| crystal | system | functional | remark | result |
|---|---|---|---|---|
| monoclinic Hf0.5Zr0.5O2, space group P21/c, with Y on 6.25% and Ta on 6.25% of cation sites | cell and ions relaxed to zero stress, single Hf14Zr14Y2Ta2O64 SQS cell | r²SCAN | - | average clamped static dielectric constant 19.4; lowest principal clamped static permittivity ε^S 15.9; intermediate principal static dielectric constant at constant strain 20.3; maximum principal value of the clamped static dielectric tensor (constant strain) 22.0 |
| P21/c monoclinic phase of ZrO2 with Ti dopants occupying 12.5% of cation sites | cell and ions relaxed to zero stress, single Zr28Ti4O64 SQS cell | HSE | - | average clamped static dielectric constant 21.9; lowest principal clamped static permittivity ε^S 17.2; intermediate principal static dielectric constant at constant strain 23.0; maximum principal value of the clamped static dielectric tensor (constant strain) 25.5 |
| orthorhombic Pca21 ZrO2 in which Ge occupies 12.5% of the cation sites as a cluster of neighbouring dopants | unstrained Zr28Ge4O64 supercell | GGA-PBEsol | - | average clamped static dielectric constant 28.1; static dielectric tensor component ε11 at fixed strain, with 1 along the long axis a 21.4; strain-clamped static dielectric constant εbb 29.3; polar-axis (c) static dielectric constant, strain-clamped 33.6 |
| MgO/BeO superlattice (rock salt, (110) orientation) | 5 and 1 cation planes in turn, stress-free, space group Pm, pseudocubic axes a ≤ b, single domain at 0 K and fixed strain | LDA | not checked against measurements; r2SCAN+rVV10 misses the rise in permittivity seen in real (Be,Mg)O films | mean static relative permittivity 9.28; out-of-plane static dielectric constant 8.66; static dielectric tensor component εaa 9.04; b-axis static k value 9.04; static relative permittivity along the c axis 9.76 |
| HfO2 (polar orthorhombic Pca2₁) doped with Nd on 6.25% of the cation sublattice and charge-balanced by vacancies on 1.56% of O sites | cell and ions relaxed to zero stress, single Hf30Nd2O63 SQS cell | HSE | - | average clamped static dielectric constant 21.6; static dielectric tensor component ε11 at fixed strain, with 1 along the long axis a 19.0; strain-clamped static dielectric constant εbb 22.7; polar-axis (c) static dielectric constant, strain-clamped 22.9 |
| monoclinic (P21/c) HfO2 | clamped to the polar phase's (111) plane at +3% biaxial strain, in its own lowest orientation | LDA | not checked against measurements | average clamped static dielectric constant 18.7; out-of-plane static permittivity at fixed strain, long axis about 55° and twofold axis about 55° from the film normal, with the normal inside the obtuse monoclinic angle 18.9; average high-frequency dielectric constant ε∞ 5.11; lowest principal clamped static permittivity ε^S 15.1; intermediate principal static dielectric constant at constant strain 19.7; maximum principal value of the clamped static dielectric tensor (constant strain) 21.2 |
| Sc/Ta co-substituted Pca2₁ ZrO2 (Sc on 6.25% of cation sites, Ta on 6.25% of cation sites) | cell and ions relaxed to zero stress, single Zr28Sc2Ta2O64 SQS cell | LDA | - | average clamped static dielectric constant 24.7; static dielectric tensor component ε11 at fixed strain, with 1 along the long axis a 21.5; strain-clamped static dielectric constant εbb 27.0; polar-axis (c) static dielectric constant, strain-clamped 25.6 |
| Ce-doped tetragonal Hf0.5Zr0.5O2 (P42/nmc) with 12.5% of the cation sites substituted | in-plane cell vectors of the polar phase's (001) plane scaled by 0% biaxial strain, own orientation of lowest energy, one special quasi-random Hf14Zr14Ce4O64 cell | GGA-PBEsol | the same calculation in r2SCAN+rVV10 missed its lab check | average clamped static dielectric constant 72.8; static permittivity normal to the film at fixed strain, with its fourfold axis in the film's plane 97.7; lowest principal clamped static permittivity ε^S 21.6; intermediate principal static dielectric constant at constant strain 85.9; maximum principal value of the clamped static dielectric tensor (constant strain) 110.9 |
| TiO2 in its rutile form | (111)-oriented single-domain C2/c film, biaxial misfit strain um = +1%, parent rutile axes ordered a ≤ b, 0 K, fixed-strain boundary conditions | LDA | the same calculation in r2SCAN+rVV10 missed its lab check; its symmetry isn't settled; undoped rutile TiO2 comes out much too soft | mean static relative permittivity 346; static out-of-plane permittivity 313; static dielectric tensor component εaa 244; b-axis static k value 244; static relative permittivity along the c axis 550 |
| polar orthorhombic (Pca21) ZrO2 with Ti on 6.25% of the cation sites | (111) thin film under +2% biaxial strain, one quasirandom Zr30Ti2O64 supercell | GGA-PBEsol | not checked against measurements | average clamped static dielectric constant 31.9; static relative permittivity εr along the film normal at constant strain 30.9; average high-frequency dielectric constant ε∞ 5.60; static dielectric tensor component ε11 at fixed strain, with 1 along the long axis a 25.1; strain-clamped static dielectric constant εbb 34.7; polar-axis (c) static dielectric constant, strain-clamped 36.0 |
| TiO2:Al (rutile, 2 Al_Ti + 1 V_O in 8 f.u.) | most stable candidate in the search, +1% biaxially strained (001) layer with Cm symmetry, rutile prototype axes with b ≥ a, monodomain at 0 K with no strain relaxation | LDA | the same calculation in r2SCAN+rVV10 missed its lab check; undoped rutile TiO2 comes out much too soft | mean static relative permittivity 43.3; static out-of-plane permittivity 70.2; static dielectric tensor component εaa 29.8; b-axis static k value 29.8; static relative permittivity along the c axis 70.3 |
| tetragonal (P42/nmc) HfO2 with Ce on 12.5% of the cation sites | clamped to the polar phase's (111) plane at +2% biaxial strain, in its own lowest orientation, one quasi-random Hf28Ce4O64 cell | GGA-PBEsol | the same calculation in r2SCAN+rVV10 missed its lab check; the tetragonal cell is distorted, and is tetragonal only on average | average clamped static dielectric constant 33.3; out-of-plane static permittivity at fixed strain, fourfold axis about 55° from the film normal 27.1; lowest principal clamped static permittivity ε^S 24.5; intermediate principal static dielectric constant at constant strain 32.0; maximum principal value of the clamped static dielectric tensor (constant strain) 43.4 |
| Hf0.5Zr0.5O2 (polar orthorhombic Pca2₁) doped with Er on 6.25% of the cation sublattice and charge-balanced by vacancies on 1.56% of O sites | (111) thin film under 0% biaxial strain, one quasirandom Hf15Zr15Er2O63 supercell | r2SCAN+rVV10 | not checked against measurements | average clamped static dielectric constant 22.8; static relative permittivity εr along the film normal at constant strain 22.5; average high-frequency dielectric constant ε∞ 4.83; static dielectric tensor component ε11 at fixed strain, with 1 along the long axis a 19.8; strain-clamped static dielectric constant εbb 24.1; polar-axis (c) static dielectric constant, strain-clamped 24.5 |
| perovskite SrHfO3 with 2 substitutional Ga_Hf and 1 V_O in 8 formula units | lowest arrangement found, stress-free, space group Amm2, pseudocubic axes a ≤ b ≤ c, single domain at 0 K and fixed strain | LDA | the same calculation in r2SCAN+rVV10 missed its lab check; its symmetry isn't settled | mean static relative permittivity 29.8; static dielectric tensor component εaa 30.4; b-axis static k value 30.4; static relative permittivity along the c axis 28.5 |
| rutile TiO2 | (100) film strained 25% of the way to the lattice of WO2, space group C2, the ideal rutile cell's axes, single domain at 0 K and fixed strain | GGA-PBEsol | the same calculation in r2SCAN+rVV10 missed its lab check; its symmetry isn't settled; undoped rutile TiO2 comes out much too soft | mean static relative permittivity 305; static out-of-plane permittivity 203; static dielectric tensor component εaa 203; b-axis static k value 270; static relative permittivity along the c axis 441 |
| monoclinic (P21/c) Hf0.5Zr0.5O2 with Y on 6.25% of the cation sites, Gd on 6.25% of the cation sites and compensating vacancies on 3.12% of the O sites | stress-free, one quasi-random Hf14Zr14Y2Gd2O62 cell | r²SCAN | - | average clamped static dielectric constant 18.7; lowest principal clamped static permittivity ε^S 16.1; intermediate principal static dielectric constant at constant strain 19.2; maximum principal value of the clamped static dielectric tensor (constant strain) 20.8 |